{"formula": "TiOF", "sg": "P2_1/m", "xc": "r2SCAN+rVV10", "formation energy per atom [eV per atom]": -3.34}
{"formula": "CrOsO4", "sg": "I4_1md", "xc": "r2SCAN+U", "formation energy per atom [eV per atom]": -1.72}
{"formula": "ReTe2", "sg": "Pa-3", "xc": "r²SCAN", "formation energy per atom [eV per atom]": 0.18}
{"formula": "Li2MgSiO4", "sg": "I-42m", "xc": "r2SCAN+U", "formation energy per atom [eV per atom]": -2.86}
{"formula": "Sr7Pt3", "sg": "P6_3mc", "xc": "PBEsol", "formation energy per atom [eV per atom]": -0.56}
{"formula": "YAc3Te6", "sg": "P2_1/m", "xc": "r2SCAN+rVV10", "formation energy per atom [eV per atom]": -1.85}
{"formula": "LaNiAl2", "sg": "Pmma", "xc": "r²SCAN", "formation energy per atom [eV per atom]": -0.57}
{"formula": "La5ScSb3", "sg": "I4/mmm", "xc": "r²SCAN", "formation energy per atom [eV per atom]": -1.06}
{"formula": "Ca3La3Sb4", "sg": "Cmmm", "xc": "r²SCAN", "formation energy per atom [eV per atom]": -1.23}
{"formula": "Ba3MnNbO7", "sg": "I4mm", "xc": "r2SCAN+U", "formation energy per atom [eV per atom]": -2.97}
{"formula": "Sr2PtTiO6", "sg": "I4/m", "xc": "HSE06", "formation energy per atom [eV per atom]": -2.42}
{"formula": "Hf7Sn3O20", "sg": "Pc", "xc": "r2SCANh", "formation energy per atom [eV per atom]": -3.21}
{"formula": "LaRuAuP2", "sg": "P4/nmm", "xc": "r²SCAN", "formation energy per atom [eV per atom]": -0.94}
{"formula": "ScCrF5", "sg": "C2/c", "xc": "r2SCAN+U+rVV10", "formation energy per atom [eV per atom]": -3.56}
{"formula": "BaZn2", "sg": "C2/m", "xc": "r²SCAN", "formation energy per atom [eV per atom]": -0.20}
{"formula": "TaO2Cl2", "sg": "P-1", "xc": "r2SCAN+rVV10", "formation energy per atom [eV per atom]": -2.17}
{"formula": "YZr2Nb2Fe8", "sg": "P6/mmm", "xc": "r²SCAN", "formation energy per atom [eV per atom]": -0.03}
{"formula": "KCO2F", "sg": "Cm", "xc": "HSE06", "formation energy per atom [eV per atom]": -1.90}
{"formula": "ordered KMg0.5Cd0.5Br3", "sg": "P2_1/m", "xc": "r²SCAN", "formation energy per atom [eV per atom]": -1.64}
{"formula": "Cs2KScF6", "sg": "Fm-3m", "xc": "r²SCAN", "formation energy per atom [eV per atom]": -3.60}
{"formula": "Ti6Nb7Mo3Cu2", "sg": "P4mm", "xc": "r²SCAN", "formation energy per atom [eV per atom]": -0.04}
{"formula": "LiYb2F5", "sg": "I4_1/a", "xc": "r²SCAN", "formation energy per atom [eV per atom]": -3.65}
{"formula": "RbLi3TiO4", "sg": "P-1", "xc": "r²SCAN", "formation energy per atom [eV per atom]": -2.49}
{"formula": "ScBe2CN", "sg": "C2/m", "xc": "r²SCAN", "formation energy per atom [eV per atom]": -0.97}